DFT results

| Formula | Space group | Case | Method | Density of electronic states g(E) within roughly 0.4 eV on either side of the Fermi level [states/eV per atom] |
|---|---|---|---|---|
| La2PdNi3As4 | P-4m2 | - | DFT-PBEsol | 0.469 |
| Sr2Cu4AlGe3 | P-4m2 | neutral missing Cu atom (v_{Cu}) (site 2 of 3), cell size N_atoms = 30 | r2SCAN+SOC | 0.422 |